Calculated properties

PW91 gives ClHg$_2$P in R3m a density of states N(E) averaged over approximately E$_F$ ± 0.2 eV of 0.152 states/eV per atom. LDA gives Ga$_3$Y in Pm$\bar{3}$m a softest optical mode frequency at q = 0 (negative if unstable) of 99.98 1/cm.